Q: What does DFT (r2SCAN) give for a Ga atom (bonded to 4 O; 3.94 Å from the defect) at an O vacancy holding one H (charge -1; as H on metal; the missing O was bonded to 2 In and 2 Zn; nearest metals In at 1.5 Å, In at 2.1 Å, Zn at 2.5 Å, Zn at 2.6 Å and Ga at 3.9 Å) in low-density amorphous InGaZnO4 (5.24 g/cm³) (remark: not checked against measurements; a learned potential made the glass; metals trap two of the electrons, and in HSE06 such forms are almost never as stable as charge +1; without the cell's charged background, about 0.2 eV higher per unit of positive charge; with the core hole its sign may differ)?
A: The initial-state Ga 1s core-level binding energy shift relative to the Ga average in the defect-free film is -0.03 eV and the initial-state Ga 1s core-level binding energy shift relative to the same atom in the defect-free structure is -0.10 eV.